DFT results

Al5Ru3Ti [Imm2, No. 44], under 7.5 GPa
functional: GGA-PBEsol
density of states within about 0.2 eV of the Fermi level: 0.421 states/eV per atom

Ni4In3Sn2Sb [P3m1], -1.2% biaxial strain in the (0001) plane
functional: WC
density of states within about 0.2 eV of the Fermi level: 0.382 states/eV per atom